DFT results

Calculations on tetragonal Co1 Rh1(101) [P4/mmm, tetragonal] (film 10.5 angstroms in thickness) with WC yield a DOS within ~0.2 eV of E_F of 1.653 states/eV per atom, a spin polarization ratio near the Fermi energy of -15.73 % and a highest spin moment of any atom of 1.917 μ_B.
Calculations on a neutral vacancy on the Pd sublattice (site 2 of 3) in tetragonal Ca1 In3 Pd4 Sr2 [P-4m2, tetragonal] (30-atom supercell, referenced to the pure elements) with DFT (PBEsol) (remark: doubtful: it relaxed to a cell whose proportions differ from the given one's by over 8%) yield a ΔE_f of 0.86 eV.
Calculations on trigonal Hf4 Se10 Ta1 [P-3m1, trigonal] with HSE06+D3(BJ) yield a DOS within ~0.4 eV of E_F of 0.169 states/eV per atom.
Calculations on neutral antisite vanadium on the Cr sublattice (next to 1 Cr and 7 V) in orthorhombic Cr3 V13 [Amm2, orthorhombic] (32-atom simulation cell, Cr-rich chemical potentials) with DFT (r2SCAN) yield a ΔE_f of -0.15 eV.
With DFT (r2SCAN), we obtain for a neutral Te interstitial in Y6Sb2As3Te [P-1] (36-atom cell) a DOS within ~0.4 eV of E_F of 0.221 states/eV per atom.
Calculations on monoclinic Bi2 O4 Zn1(010) [C2/m, monoclinic] (film 3.4 angstroms in thickness) with hybrid DFT (HSE06) yield a theoretical band-gap energy of 3.32 eV.
With SOGGA, we obtain for neutral antisite Ba on the Ti sublattice in orthorhombic Ba3 O9 Sn1 Ti2 [Cmm2, orthorhombic] (30-atom supercell, referenced to the pure elements) (remark: doubtful: it includes the strain energy of another functional's geometry) a ΔE_f of 7.91 eV.
In experiments on bulk Fe (Im-3m), the band gap is 0 eV (a metal, no gap). Calculations on the (11-20) surface of Fe [P6/mmm] (7.6 Å film) with DFT (r2SCAN) yield a theoretical band-gap energy of 0.00 eV.